Simulation summary

We ran r²SCAN + T-matrix and Boltzmann transport on a boron dopant on a silicon site in 4H-carborundum (4H polytype, Si(h) site, q = -1, no phonon-carrier scattering, defect concentration 1×10²⁰ cm⁻³, directionally averaged) (remark: this method missed its lab check on dopants that give free carriers) and found that its κL (300 K, defect mass perturbation only) is 371 W/mK.